Calculated properties

With HSE06, we obtain for O vacancy near the amorphous Al₂O₃/amorphous SiO₂ interface (at a depth of 0.5 Å in amorphous Al₂O₃ from interface 2, 3-fold coordinated by Al) (remark: one site in one model; includes a wider rearrangement of the stack; not converged with the cell's size; a lower structure may be missing; this method missed its lab check) a thermodynamic transition level ε(+2/0) relative to the valence band maximum of amorphous Al₂O₃ of 3.42 eV, an energy from the +2/0 transition level up to the amorphous Al₂O₃ CBM of 2.02 eV, a thermodynamic transition level ε(+2/0) relative to the valence band maximum of amorphous SiO₂ of 3.90 eV and an energy from the +2/0 transition level up to the amorphous SiO₂ CBM of 3.57 eV.